| Formula | Space group | Case | Functional | Result |
|---|---|---|---|---|
| Ag8In3 | C2/m, monoclinic | (110) facet, t_film = 7.4 Å | PET-MAD-S 1.6 (machine-learned potential) | surface formation energy 0.83 J/m^2 |
| CaTi2O4 | Cmcm | - | HISS | density of states N(E) averaged over approximately E_F ± 0.4 eV 0.005 states/eV per atom |
| CeSn3S8 | Pm-3m, cubic | - | PBEsol | cell volume per atom 22.1 A^3/atom |
| C14 YOs2 | P6_3/mmc, hexagonal | Ca_Y defect, 25% Ca substitution | LDA | density of states N(E) averaged over approximately E_F ± 0.4 eV 0.945 states/eV per atom |